{"formula": "TiSi2O6 glass", "case": "reaction Ti-O + NH3 → Ti-NH2 + H-O of one molecule with one Ti-O bond, pre-reaction complex at a representative 1.79 Å Ti–O bond, attacked Ti coordinated by 5 O, leaving O by 2 Ti at 120° to that bond", "xc": "r2SCAN+rVV10", "remark": "a learned potential made the glass; other bonds change too", "distance from the attacked Ti to the leaving O [Å]": 1.84, "distance from the attacked Ti to the molecule's N [Å]": 2.25, "distance from the molecule's N to the transferred H [Å]": 1.02, "distance from the leaving O to the transferred H [Å]": 2.42}